Q³ α-cristobalite SiO₂(101) surface (4.9 SiOH nm⁻²), band of the skeletal bend at CH bonded to two C and Ir (mixed with the antisymmetric Ir-C stretch of CH bonded to two C and Ir; skeletal bend at Ir bonded to four C and O; the 4th highest in wavenumber of 4 such; one mode per cell) at the reacting site after the step O-H* + Ir(MeCp)(chd) → O-Ir(chd)* + MeCpH (chd = 1,3-cyclohexadiene), cell area 1.6 nm² by r²SCAN+rVV10 (remark: the product may have lower forms) => participation of the named motion in the band 40 %